Calculated properties

Formula; Case; Method; Remark; Result
Gd-doped wurtzite GaN with Gd on 50% of cation sites; stress-free, Ga24Gd24N48 SQS supercell, one configuration; LDA; not checked against measurements; "static relative permittivity εr normal to c at constant strain 13.57; low-frequency dielectric constant for E ∥ c, clamped cell 17.72"
conversion of adsorbed C2H2 and adsorbed oxygen into adsorbed CHC and adsorbed OH on Co(0001); -; r2SCAN+rVV10//rev-vdW-DF2; not checked against measurements; reaction energy E_rxn, non-interacting separate adsorbates 0.44 eV